DFT results

We ran r2SCAN+rVV10 on a free-standing (101) film of 8 cation layers cut from polar orthorhombic (Pca21) HfO2 (polar axis c, at +3% biaxial strain, bare) (remark: not checked against measurements; it may have no barrier to the lower form; only metastable) and found that its mean bond distance from O to its 2 nearest-neighbor cations at the surface the polarization points away from is 1.97 Å, its mean net atomic charge from Bader analysis for oxygen bonded to 2 cations on the face at the negative end of the polarisation is -1.24 e, its mean bond distance from O to its 3 nearest-neighbor cations at the surface the polarization points away from is 2.16 Å and its mean net atomic charge from Bader analysis for oxygen bonded to 3 cations on the face at the negative end of the polarisation is -1.34 e.
When a free-standing Hf0.5Zr0.5O2 slab (parent phase: polar orthorhombic Pca21, orientation: (101), cation layers: 8) (polar axis c, Hf and Zr in alternate planes, in-plane lattice relaxed, with areas as cut, with 1 × (OH⁻ added on the positive face and H⁺ added on the negative face) per 37 Å² cell) is calculated with r2SCAN+rVV10 (remark: not checked against measurements), the mean bond distance from O to its 2 nearest-neighbor cations at the surface the polarization points away from is 1.97 Å, the mean net atomic charge from Bader analysis for oxygen bonded to 2 cations on the face at the negative end of the polarisation is -1.25 e, the mean bond distance from O to its 3 nearest-neighbor cations at the surface the polarization points away from is 2.14 Å, the mean net atomic charge from Bader analysis for oxygen bonded to 3 cations on the face at the negative end of the polarisation is -1.32 e, the average M–OH distance for OH bridging 2 metal centers on the P− side is 2.21 Å and the mean Bader charge on OH bonded to 2 cations at the negative polar face is -0.70 e.